Simulation summary

Formula & Symmetry & System & Functional & Result \\
\hline
TaP & P$\bar{6}$2m, no. 189 & - & SCAN & DOS near E$_{F}$ (about ±0.2 eV) 0.376 states/eV per atom \\
Mg$_{3}$GaSn$_{4}$ & Pmmm, no. 47 & +1% biaxial strain parallel to (001) & r2SCAN & DOS near E$_{F}$ (about ±0.2 eV) 0.402 states/eV per atom \\
La$_{2}$FeAlSe$_{6}$ & Fm$\bar{3}$m, no. 225 & - & r2SCAN & DOS near E$_{F}$ (about ±0.2 eV) 0.332 states/eV per atom; maximum local spin moment 3.611 μB \\
VReFe$_{4}$ & F$\bar{4}$3m, no. 216 & +2% biaxial strain parallel to (001) & LDA (VWN) & magnetization M 0.55 Bohr magnetons per atom \\